Si$_{0.5}$Ge$_{0.5}$(100)-(2×1):Cl with one Cl per dimer atom, surface Si atom (bonded to Cl and Si, and to 2 O of the adsorbate; 1.6 Å below the adsorbate-free surface's top heavy atom) beside reacted RuO4 (split into O2Ru (on Ge and Si), O (on Ge and Si) and O (on Si)), θ = 0.82 nm⁻² by r2SCAN on r2SCAN+rVV10 geometries (remark: one random arrangement of the alloy; other products may be lower) => ground-state q$_{Bader}$(Si) 2.08 e, Bader charge of Si with the core hole (hole charge included) 1.79 e
pristine molybdenum (110) substrate, Si atom (in C2H6FSi; bonded to F and 2 C, and to 2 Mo of the surface) of reacted SiMe3F (split into C2H6FSi (on Mo) and CH3 (on Mo)), θ = 0.89 nm⁻² by r2SCAN on r2SCAN+rVV10 geometries (remark: other products may be lower) => ground-state q$_{Bader}$(Si) 1.76 e, Bader charge of Si with the core hole (hole charge included) 1.14 e, change in adsorbate Bader electron population from the ground state to the core-hole state (overestimates electron transfer) 0.92
clean Si(100)-p(2×2) surface with asymmetric dimers, surface Si atom (bonded to 3 Si, and to N of the adsorbate; 0.4 Å below the adsorbate-free surface's top heavy atom; one of 2 alike) beside intact adsorbed Zr(NEtMe)4, θ = 0.42 nm⁻² by r2SCAN on r2SCAN+rVV10 geometries (remark: partly dissociated, with a bond stretched by over 18%) => ground-state q$_{Bader}$(Si) 0.42 e, Bader charge of Si with the core hole (hole charge included) -0.49 e, peak-to-peak variation of the initial-state silicon 2p3/2 shift among like atoms 0.07 eV
pristine Cu$_{2}$O(111), Si atom (in Cl2HSi; bonded to H and 2 Cl, and to O of the surface) of reacted SiHCl3 (split into Cl2HSi (on Cu and O) and Cl (on Cu)), θ = 0.81 nm⁻² by r2SCAN on r2SCAN+rVV10 geometries (remark: another termination may be more stable; the surface is metastable, as it has a lower form; includes a rearrangement of the slab; other products may be lower) => ground-state q$_{Bader}$(Si) 2.88 e
clean (100) facet of the cubic polymorph of TaN (distorted structure), Si atom (bonded to 3 H and Si, and to N of the surface) of intact adsorbed Si2H6, θ = 0.65 nm⁻² by r2SCAN on r2SCAN+rVV10 geometries (remark: the thin slab distorts; the surface is metastable, as it has a lower form; at best metastable, as a reacted form is lower) => ground-state q$_{Bader}$(Si) 1.93 e, Bader charge of Si with the core hole (hole charge included) 0.84 e, change in adsorbate Bader electron population from the ground state to the core-hole state (overestimates electron transfer) 0.94
bare (001) surface of C54-TiSi$_{2}$, surface Si atom (bonded to 2 Si and 4 Ti, and to Ti of the adsorbate; 0.1 Å below the adsorbate-free surface's top heavy atom) beside reacted Ti(NEtMe)4 (split into C9H24N3Ti (on Si and Ti) and C3H8N (on Ti)), θ = 0.64 nm⁻² by r2SCAN on r2SCAN+rVV10 geometries (remark: the thin slab distorts; the surface is metastable, as it has a lower form; other products may be lower) => ground-state q$_{Bader}$(Si) -0.75 e, Bader charge of Si with the core hole (hole charge included) -1.28 e
hexagonal La$_{2}$O$_{3}$ in P$\bar{3}$m1, trigonal, silicon–strontium complex (Si$_\text{La}$–Sr$_\text{La}$), charge -2, atom: Si with 3 O at 1.71 to 1.82 Å, part of the defect by r²SCAN => Si Bader charge q (ground state) 1.77 e
Ge(100)-(2×1), with one OH and one H on each dimer, and every OH on the same side of the row, Si atom (in ClH2Si; bonded to 2 H and Cl, and to O of the surface) of the adsorbed product of the step O-H* + SiH2Cl2 → O-SiH2Cl* + HCl, coverage 0.78 per nm² by r2SCAN on r2SCAN+rVV10 geometries (remark: the product may have lower forms) => ground-state q$_{Bader}$(Si) 2.85 e, Bader charge of Si with the core hole (hole charge included) 2.31 e, change in adsorbate Bader electron population from the ground state to the core-hole state (overestimates electron transfer) 0.32